Computed values

According to DFT-r2SCAN, UNi5Si3 [Pnma] has a net moment of 0.00 μB per atom.

At the DFT-r2SCAN level, rhombohedral Na₃Pa₃UN₈ [R3̄m] shows a hole mass (in the ab plane) of 1.0 m_e and a hole mass (along c) of 8.5 m_e.

According to DFT-r2SCAN, rhombohedral TiNbC₂ [R3̄m] has a bulk modulus of 287 GPa.

According to DFT-r2SCAN, tetragonal MgPdAu₂ [P4/mmm] has a mean Bader charge (Mg) of 1.63 e, a mean Bader charge (Pd) of -0.39 e and a mean Bader charge (Au) of -0.62 e.

According to r²SCAN shifted to the HSE06 gap, La₃Al₅O₁₂ garnet has an onset of direct absorption at 10 per μm of 7.21 eV, a direct absorption at 589 nm of 0.00 per μm and an efficiency of an ideal solar cell 0.5 μm thick by direct absorption of 0.0 %.

At the r²SCAN+rVV10 level, monoclinic Cs₆SI₂Br₂ [C2/m] shows an energy of formation of -1.67 eV per atom.

At the DFT-HSE06 level, monoclinic TlGaSe₂ [C2/c] shows a calculated band gap of 1.81 eV. Experimentally, it has a band gap of 1.93 eV.

At the DFT-r2SCAN level, orthorhombic PrPd₂Al [Pnma] shows a colour CIELAB (L*) of 79, a colour CIELAB (a*) of 0.00, a colour CIELAB (b*) of 3 and a colour CIELAB (C*) of 3.

According to DFT-r2SCAN, LaInB12 [Fm-3m] has a volume of 10.6 Å³ per atom.

At the r²SCAN+rVV10 shifted to the HSE06 gap level, CsAgMnTe2 [Cmme] shows a refractive index at long wavelengths of 2.41, an electronic permittivity of 5.82, a refractive index at 589 nm of 2.62, a birefringence at long wavelengths of 0.047, a birefringence at 589 nm of 0.100 and a Abbe number of 7.6.

At the DFT-r2SCAN level, HfMo [Imma] shows a mean interband ε2 from 800 to 2500 nm of 39.

According to DFT-r2SCAN, orthorhombic GdY₂Mg₃HgAl₂ [Amm2] has a resistivity times mean free path along worst axis of 88.1 ×10⁻¹⁶ Ω m².